Crystal	Space group	Case	Functional	Remark	me* [m_e]
In₃GaAl₂Te₆	Cm, monoclinic	-	r2SCAN+D3(BJ)	-	0.27
Lu₂VBiO₈	I4̄, tetragonal	-	r2SCAN	doubtful	5.88
Zn₆SiGe₂O₁₂	P1, triclinic	-	r2SCAN+D3(BJ)	-	0.33
V₂CdCl₆	C2/m, monoclinic	2D slab, layer count 2	rVV10	not the ground state	0.61